Q: What does HSE06 hybrid DFT give for MgSc5SnZr (space group Amm2, orthorhombic)?
A: The calculated band gap is 0.00 eV.

Task: estimate the HSE06 hybrid DFT result for the HgSnYb(11-20) surface (space group P63mc, hexagonal) (t_film = 9.6 Å).
Answer: calculated band gap 0.00 eV

Task: estimate the r2SCAN+D3(BJ)-ATM result for the (110) surface of NaReF6 (space group Fm-3m) (8.9 Å film).
Answer: calculated band gap 0.25 eV

Task: estimate the r2SCAN meta-GGA result for a (11-20)-oriented slab of FrLuSe2 (thickness t ≈ 8 Å (ordered-cell indices)).
Answer: calculated band gap 2.49 eV

Q: What does HSE06 hybrid DFT give for Al5CoCu4 (space group C2/m, monoclinic)?
A: The calculated band gap is 0.00 eV.

Task: estimate the HSE12s result for Al3NiTi2 (space group P63/mmc, hexagonal).
Answer: calculated band gap 0.00 eV

Q: What does HSE06 hybrid DFT give for BiFrNa2 (space group Pmmn, orthorhombic) (remark: doubtful: the gap is so narrow that the bands may be crossed or inverted)?
A: The calculated band gap is 0.14 eV.

Task: estimate the HSE06 hybrid DFT result for Ti6SnGePt (space group P-6).
Answer: calculated band gap 0.00 eV